[HSE06 on r2SCAN geometries] low-density amorphous InGaZnO4 (5.53 g/cm³), Zn atom (bonded to 5 O; 3.07 Å from the defect) at interstitial H (charge -1; as a hydroxyl; nearest metals Zn at 2.3 Å, Zn at 2.4 Å, Ga at 3.0 Å, In at 3.0 Å and Zn at 3.0 Å) (remark: such values missed their lab check; a learned potential made the glass; metals trap two of the electrons, and in HSE06 such forms are almost never as stable as charge +1; includes a lasting rearrangement of the glass): ⁶⁷Zn quadrupole coupling constant (C_Q) = 22.3 MHz